r2SCAN meta-GGA predicts that interstitial molecular O2 in amorphous InGaZnO4 (charge -2, as a peroxide ion, with O bonded to In at 2.18 Å, and O bonded to Zn at 2.00 Å, Zn at 2.05 Å, Ga at 2.17 Å) (remark: a learned potential made the glass) has an oxygen–oxygen bond length of 1.509 angstrom, a highest harmonic LVM wavenumber of the defect in a rigid host of 825 cm-1 and an avg. Bader charge per atom of that O of -0.73 e.
r2SCAN meta-GGA predicts that a single O2 molecule in an interstitial position in amorphous 2:1 In-Zn oxide (charge -2, as a peroxide ion, with O bonded to Zn at 2.12 Å, Zn at 2.12 Å, and O bonded to Zn at 1.94 Å, In at 2.26 Å) (remark: a learned potential made the glass) has an oxygen–oxygen bond length of 1.502 angstrom, a highest harmonic LVM wavenumber of the defect in a rigid host of 818 cm-1 and an avg. Bader charge per atom of that O of -0.71 e.
r2SCAN meta-GGA gives O_i defect in amorphous Ga-Zn oxide, cation ratio Ga:Zn = 2:1 (charge 0, as a peroxide ion, with O bonded to Ga at 1.85 Å, Ga at 1.97 Å, and O bonded to Zn at 2.03 Å, Ga at 2.13 Å) (remark: a learned potential made the glass) an oxygen–oxygen bond length of 1.480 angstrom, a highest harmonic LVM wavenumber of the defect in a rigid host of 868 cm-1 and an avg. Bader charge per atom of that O of -0.71 e.
r2SCAN meta-GGA gives a single O2 molecule in an interstitial position in amorphous 3:1 In-Ga oxide (charge -2, as a peroxide ion, with O bonded to Ga at 2.03 Å, In at 2.31 Å, and O bonded to In at 2.07 Å, In at 2.40 Å, In at 2.48 Å) (remark: a learned potential made the glass) an oxygen–oxygen bond length of 1.478 angstrom, a highest harmonic LVM wavenumber of the defect in a rigid host of 840 cm-1 and an avg. Bader charge per atom of that O of -0.70 e.
r2SCAN meta-GGA predicts that interstitial molecular O2 in amorphous In-Ga-Zn-O with In:Ga:Zn of 3:1:1 (charge -1, as a superoxide ion, with O bonded to In at 2.32 Å, In at 2.33 Å, and O bonded to In at 2.46 Å) (remark: a learned potential made the glass) has an oxygen–oxygen bond length of 1.315 angstrom, a highest harmonic LVM wavenumber of the defect in a rigid host of 1202 cm-1 and an avg. Bader charge per atom of that O of -0.40 e.
r2SCAN meta-GGA gives interstitial O in amorphous In-Ga-Zn oxide (In:Ga:Zn = 10:1:1) (charge 0, as a peroxide ion, with O bonded to Ga at 1.86 Å, In at 2.40 Å, and O bonded to Zn at 2.19 Å, In at 2.20 Å, In at 2.22 Å) (remark: a learned potential made the glass) an oxygen–oxygen bond length of 1.486 angstrom, a highest harmonic LVM wavenumber of the defect in a rigid host of 886 cm-1 and an avg. Bader charge per atom of that O of -0.72 e.
r2SCAN meta-GGA gives interstitial molecular O2 in amorphous In-Ga-Zn-O with In:Ga:Zn of 3:2:1 (charge -1, as a superoxide ion, with O bonded to In at 2.31 Å, and O bonded to Ga at 2.16 Å, In at 2.47 Å) (remark: a learned potential made the glass) an oxygen–oxygen bond length of 1.322 angstrom, a highest harmonic LVM wavenumber of the defect in a rigid host of 1163 cm-1 and an avg. Bader charge per atom of that O of -0.42 e.
r2SCAN meta-GGA gives O_i defect in amorphous In-Zn oxide, cation ratio In:Zn = 1:3 (charge 0, as a peroxide ion, with O bonded to Zn at 1.94 Å, In at 2.17 Å, and O bonded to Zn at 1.98 Å, In at 2.24 Å, In at 2.63 Å) (remark: a learned potential made the glass) an oxygen–oxygen bond length of 1.488 angstrom, a highest harmonic LVM wavenumber of the defect in a rigid host of 862 cm-1 and an avg. Bader charge per atom of that O of -0.71 e.
r2SCAN meta-GGA predicts that a hole-induced peroxide defect (self-trapped holes, net charge +2) in amorphous In-Ga-Zn oxide of atomic ratio In:Ga:Zn = 5:1:3 (charge +2, as a peroxide ion, with O bonded to Zn at 2.15 Å, In at 2.29 Å, In at 2.48 Å, and O bonded to In at 2.20 Å, In at 2.35 Å, Zn at 2.35 Å) (remark: a learned potential made the glass) has an oxygen–oxygen bond length of 1.510 angstrom, a highest harmonic LVM wavenumber of the defect in a rigid host of 811 cm-1 and an avg. Bader charge per atom of that O of -0.71 e.